Calculated properties

clean (110) surface of tungsten, inhibitor layer of (tert-butyl)(dimethylamino)dimethylsilane (bound by SiMe2(tBu)(NMe2) → SiC8H20N* + ½ H2), 1.48 nm² surface unit cell
functional: optB88-vdW//r²SCAN+rVV10
remark: r2SCAN+rVV10 missed its lab check on layers' densities and losses; its electronic state is in doubt
saturation density of molecules, until sites are exhausted or further molecules bind over 0.9 eV more weakly than the first: 2.0 molecules per nm²

amorphous HfO2 with 6.7 OH/nm², reaction HfCl4 → HfCl3* + Cl* at a full inhibitor layer of butanoic acid (bound by nPrCOOH + OH* → C4H7O2* + H2O; 5.0 per nm²), 1.19 nm² surface unit cell
functional: ωB97M-V//r²SCAN+rVV10
remark: not checked against measurements; one patch of a glass that a learned potential made; the inhibitors move aside, over an unknown barrier; the top may be a constrained point on the way into the layer; the top of the way in, as none of the reaction's own was located
energy of the transition state with respect to the separated reactants: 0.18 eV
inhibitor-induced shift in transition-state energy (inhibited minus uninhibited surface, each at its best site): 2.73 eV

TiN (100), bare, reaction ZrCp(NMe2)3 → Zr(NMe2)3* + C5H5* (ZrCp(NMe2)3 = (cyclopentadienyl)tris(dimethylamido)zirconium), 1.16 nm² periodic slab, gas held at 10 Pa
functional: transition-state theory on r²SCAN+rVV10
remark: this method missed its lab check on sticking probabilities; crowded by its periodic images; from a constrained structure, not a true saddle; the product can fall back, so it assumes a further step that takes 1 s; with estimated vibrations
base-10 logarithm of the per-site net rate in s⁻¹ at 150 °C, assuming no competing reactions: -1.9
base-10 logarithm of the per-site net rate in s⁻¹ at 250 °C, assuming no competing reactions: -1.0
base-10 logarithm of the per-site net rate in s⁻¹ at 350 °C, assuming no competing reactions: -1.3
base-10 logarithm of the per-site net rate in s⁻¹ at 450 °C, assuming no competing reactions: -3.5

α-cristobalite SiO2(101) with 4.9 single silanols per nm², bis(ethylbenzene)molybdenum adsorbed, 1.63 nm² cell
functional: r²SCAN+rVV10
change in the cell's dipole moment on adsorption (positive if its positive end points outward): 0.43 e Å
ΔZPE for adsorption: 0.05 eV
ΔS_ads^harm at 250 °C, 1 bar: -192 J/(mol K)

bare Ru(0001), reaction [C4H9S]* + CCTBA → [C4H9S]Co2(CO)5(C6H10)* + CO (CCTBA = dicobalt hexacarbonyl tert-butylacetylene) at a full inhibitor layer of butanethiol (bound by BuSH → C4H9S* + ½ H2; 5.7 per nm²), 1.57 nm² cell, gas at 10 Pa
functional: transition-state theory on r²SCAN+rVV10
remark: not checked against measurements; from a constrained structure, not a true saddle; with estimated vibrations
log10 of the first-order rate constant for reaction of the adsorbed species, in s⁻¹, at 250 °C: -60.3

clean (110) surface of copper, reaction HfCl4 → HfCl3* + Cl* at a full inhibitor layer of aniline (bound by aniline → C6H6N* + ½ H2; 3.7 per nm²), 1.08 nm² periodic slab, gas held at 10 Pa
functional: transition-state theory on rev-vdW-DF2//r²SCAN+rVV10
remark: not checked against measurements; from a constrained structure, not a true saddle; the inhibitors move aside, over an unknown barrier; the product can fall back, so it assumes a further step that takes 1 s; with estimated vibrations
base-10 logarithm of the per-site net rate in s⁻¹ at 150 °C, assuming no competing reactions: -9.1
base-10 logarithm of the per-site net rate in s⁻¹ at 250 °C, assuming no competing reactions: -9.7
base-10 logarithm of the per-site net rate in s⁻¹ at 350 °C, assuming no competing reactions: -10.1